DFT results

Zr2Si (dizirconium silicide) [#139]
functional: r²SCAN
width of the photon-energy range with hyperbolic dispersion: 0.00 eV
mean imaginary part of the interband dielectric function from 800 to 2500 nm: 34